Crystal; Symmetry; Functional; Result
ZnNa₂Si₂O₆; C2/c; DFT-r2SCAN; formation enthalpy -2.53 eV per atom
AgCu₁₀La; Pmmm; DFT-r2SCAN; density of states at the Fermi level 0.30 per eV per atom
RbBeGaBr4; P21/m; r2SCAN+rVV10; "avg. Bader vol. (Rb) 28.6 Å^3; avg. Bader vol. (Be) 2.1 Å^3; avg. Bader vol. (Ga) 23.9 Å^3; avg. Bader vol. (Br) 37.5 Å^3"
Sc4SiTeSe2; P2/m; DFT-r2SCAN; "elastic tensor component C44 60.9 GPa; elastic tensor component C55 57.7 GPa; elastic tensor component C66 51.5 GPa; elastic tensor component C15 -12.9 GPa; elastic tensor component C25 15.2 GPa; elastic tensor component C35 3.5 GPa"
Pd₉MnCr₂; P4/mmm; DFT-r2SCAN; "ħω_p 3.70 eV; RMS Fermi velocity 2.62 ×10⁵ m/s; interconnect figure of merit ρλ 11.1 ×10⁻¹⁶ Ω m²; plasma frequency along the direction where it is lowest 3.26 eV; maximum plasma frequency 3.90 eV; resistivity–mean free path product along the best axis 10.2 ×10⁻¹⁶ Ω m²"
MgCu4Zn2; I4/mmm; DFT-r2SCAN; "imaginary part of the dielectric constant due to interband transitions at 0.5 eV 66; imaginary part of the dielectric constant due to interband transitions at 0.75 eV 56; imaginary part of the dielectric constant due to interband transitions at 1 eV 57; imaginary part of the dielectric constant due to interband transitions at 1.25 eV 30; imaginary part of the dielectric constant due to interband transitions at 1.5 eV 26; imaginary part of the dielectric constant due to interband transitions at 2 eV 15"
CuPdEuP₂; I4̄m2; DFT-r2SCAN; formation enthalpy -0.86 eV per atom
Gd₃N₂S; P3̄m1; DFT-r2SCAN; "S NQCC (absolute value) 2.97 MHz; S NQR frequency ν_NQR (highest line) 1.49 MHz"
MgLa₂Te₄; I4̄2d; r2SCAN + spin-orbit coupling; "magnitude of the valence-band spin splitting 0.00 meV; spin-orbit-induced spin splitting in the conduction band 0.00 meV; spin-splitting strength α in the conduction band 0.10 eV Å"
ZnAgAsS₃; Cc; DFT-r2SCAN; "Ag 4d PDOS per atom integrated over occupied states 9.9; centre of gravity of the occupied Ag 4d states with respect to the top of the valence band -2.85 eV; Zn 3d PDOS per atom integrated over occupied states 10; centre of gravity of the occupied Zn 3d states with respect to the top of the valence band -6.54 eV; As 4s PDOS per atom integrated over occupied states 1.8; centre of gravity of the occupied As 4s states with respect to the top of the valence band -10.25 eV"
YBaTe₂; R3m; r2SCAN+rVV10; "V_zz(Ba) -7.88 ×10²¹ V/m²; asymmetry parameter of the electric field gradient at Ba 0.00; Ba NQCC (absolute value) 45.0 MHz; Ba NQR frequency ν_NQR (highest line) 22.5 MHz; V_zz(Y) -1.02 ×10²¹ V/m²; asymmetry parameter of the electric field gradient at Y 0.00"
BiLa₃Te₂; Immm; r2SCAN+rVV10; formation enthalpy -1.68 eV per atom
Zn₃Ni₂₀P₆; Fm3̄m; DFT-r2SCAN; "V_zz(P) 1.94 ×10²¹ V/m²; asymmetry parameter of the electric field gradient at P 0.00"
Ir₂Sc; P6₃/mmc; DFT-r2SCAN; "shortest Ir–Ir distance 2.54 angstrom; Sc–Ir nearest-neighbor distance 3.02 angstrom"
GaFeCrC; P3̄m1; DFT-r2SCAN; largest on-site spin moment (sphere-integrated) 2.01 μ_B
Sr2NiP2; C2/m; DFT-r2SCAN; "G-modulus 41.4 GPa; Young's modulus 102 GPa; Poisson's ratio (μ) 0.24; volumetric mass density 4.40 g/cm^3; inverse volume compressibility 65.0 GPa; A_U 0.26"
CuLaSi₂; Cmcm; DFT-r2SCAN; "imaginary part of the dielectric constant due to interband transitions at 0.5 eV 65; imaginary part of the dielectric constant due to interband transitions at 0.75 eV 42; imaginary part of the dielectric constant due to interband transitions at 1 eV 33; imaginary part of the dielectric constant due to interband transitions at 1.25 eV 29; imaginary part of the dielectric constant due to interband transitions at 1.5 eV 27; imaginary part of the dielectric constant due to interband transitions at 2 eV 21"
ZnMg₅Y₆; Cmmm; DFT-r2SCAN; "imaginary part of the dielectric constant due to interband transitions at 3 eV 11; imaginary part of the dielectric constant due to interband transitions at 5 eV 5.4"
AlFeY₄; C2/m; DFT-r2SCAN; atomic volume 26.3 Å³ per atom
Y4RhBi; P21/m; DFT-r2SCAN; "Bi 6p PDOS per atom integrated over occupied states 3.9; barycentre of the filled part of the Bi 6p band referenced to the Fermi energy -2.86 eV"
trippkeite (copper(II) metaarsenite); -; DFT-r2SCAN; "elastic tensor component C11 34.3 GPa; elastic tensor component C12 27.2 GPa; elastic tensor component C13 17.8 GPa; elastic tensor component C33 166 GPa; elastic tensor component C44 16.8 GPa; elastic tensor component C66 24.6 GPa"
C₂₁H₁₄F₂O₂; P1̄; r2SCAN+rVV10 shifted to the HSE06 gap; "direct absorption onset at α = 1 μm⁻¹ 3.15 eV; computed absorption onset relative to the band gap 0.06 eV; direct absorption onset at α = 10 μm⁻¹ 3.18 eV; α_dir(589 nm) 0.00 per μm; ideal solar conversion efficiency of a 0.5 micron thick PV cell without phonon-assisted absorption 3.0 %"
KGaGeO4; P31c; DFT-r2SCAN; "K 3p PDOS per atom integrated over occupied states 6.0; centre of gravity of the occupied K 3p states with respect to the top of the valence band -11.06 eV; Ga 4s PDOS per atom integrated over occupied states 0.5; centre of gravity of the occupied Ga 4s states with respect to the top of the valence band -5.71 eV; Ga 4p PDOS per atom integrated over occupied states 0.8; centre of gravity of the occupied Ga 4p states with respect to the top of the valence band -3.07 eV"
GaPd₆Mg₅; Immm; DFT-r2SCAN; "V_zz(Ga) -0.80 ×10²¹ V/m²; asymmetry parameter of the electric field gradient at Ga 0.86; Ga NQCC (absolute value) 3.32 MHz; Ga NQR frequency ν_NQR (highest line) 1.85 MHz"